Y2CuFeO6 (yttrium copper iron oxide) [P21/c]
functional: r2SCAN+U
G: 87.4 GPa
Young's modulus of elasticity: 227 GPa
Poisson coefficient: 0.30
mass density: 5.93 g/cc
B: 190 GPa
universal elastic anisotropy (AU): 0.12